Simulation summary

HfPt$_2$S$_8$Sn [P1], neutral Cu$_{i}$ defect, 24-atom cell, from the pure elements by r2SCAN+D3(BJ) => formation energy 0.41 eV
Hf$_4$N$_2$Zn [P2$_1$/m], neutral Vac$_{Zn}$ defect, 28-atom cell, from the pure elements by PBEsol => formation energy 1.58 eV
AsPb$_3$Zr$_5$ [P6$_3$/mcm], neutral Vac$_{Pb}$ defect, 36-atom cell, from the pure elements by PBEsol => formation energy 3.50 eV
BiInMg$_{14}$ [P-6m2], neutral Vac$_{Mg}$ defect (next to 2 In and 10 Mg), 48-atom cell, from the pure elements by r²SCAN => formation energy 0.62 eV
AuCu$_4$Gd [F-43m], neutral C$_{i}$ defect, 24-atom cell, from the pure elements by PBEsol => formation energy 2.54 eV
MoNi7 [Fm-3m], neutral Ni-on-Mo antisite, 32-atom cell, Ni-rich by r²SCAN => formation energy -0.14 eV
W3Ge [Pm-3n], neutral Ge vacancy, 32-atom cell, W-rich by r²SCAN => formation energy 2.49 eV
Pt$_4$SSe$_9$V [P3m1], neutral Va$_{Pt}$ defect (site 2 of 4), 45-atom cell, from the pure elements by r2SCAN+D3(BJ) => formation energy 3.61 eV
PtCu6Zn [P4/mmm], neutral Cu vacancy (site 1 of 2), 32-atom cell, from the pure elements by r2SCAN+SOC => formation energy 1.08 eV
CaLaRh$_2$ [P4/mmm], neutral Vac$_{Rh}$ defect, 32-atom cell, from the pure elements by PBEsol => formation energy 0.57 eV
Hf$_3$S$_4$Se$_4$Ta [Cm], neutral Vac$_{Se}$ defect (site 1 of 4), 24-atom cell, from the pure elements by PET-OMat-S (machine-learned potential) (remark: doubtful: it includes the strain energy of another functional's geometry) => formation energy 3.23 eV
CuIn$_5$Y [P4/mmm], neutral Vac$_{Y}$ defect, 28-atom cell, from the pure elements by r2SCAN+SOC (remark: doubtful) => formation energy 2.09 eV
MnRuSiTi [F-43m], neutral Ti$_{Mn}$ defect, 32-atom cell, from the pure elements by MACE-MPA-0 (machine-learned potential) => formation energy 0.84 eV
V6Ge2P [P31m], neutral Ge-on-V antisite (13-fold site), 27-atom cell, from the pure elements by PBEsol => formation energy 1.86 eV
BaNi3Ge2 [P63/mmc], neutral Ge-on-Ni antisite (12-fold site), 36-atom cell, from the pure elements by SevenNet-0 (machine-learned potential) => formation energy -0.09 eV
HfMg$_3$Ni$_4$ [P4/mmm], neutral H$_{i}$ defect, 32-atom cell, from the pure elements by r²SCAN (remark: doubtful) => formation energy -0.27 eV